First-principles data

At the HLE16 level, Sn$_\text{As}$ in Zn$_{2}$Si$_{2}$P$_{3}$As [C2, No. 5] (1 of 4 replaced) shows a computed widest DOS gap near the Fermi level E$_{F}$ of 0.510 eV and a computed HOMO-LUMO energy gap ΔE$_{HL}$ of 0.480 eV.
At the HSE06 level, hexagonal GeSb4Te7 [P-3m1] shows a computed widest DOS gap near the Fermi level E$_{F}$ of 0.541 eV and a computed HOMO-LUMO energy gap ΔE$_{HL}$ of 0.541 eV. When GeSb4Te7 (amorphous) is measured, the optical gap is 0.5 eV (film, optical transmission).